compound  case  method  remark  average bond length d_avg of surface O coordinated to 2 metal atoms [Å]  average Bader charge of surface O_2c [e]  average bond length d_avg of surface O coordinated to 3 metal atoms [Å]  average Bader charge of surface O_3c [e]
isolated slab with 8 metal-atom layers built from bulk P42/nmc Hf0.5Zr0.5O2 in the (112) orientation  bare slab biaxially strained by -1.5%, Hf and Zr on alternating cation planes, indices based on a 3.6 × 3.6 × 5.2 Å unit cell  r2SCAN+rVV10  not checked against measurements  2.03  -1.26  2.11  -1.31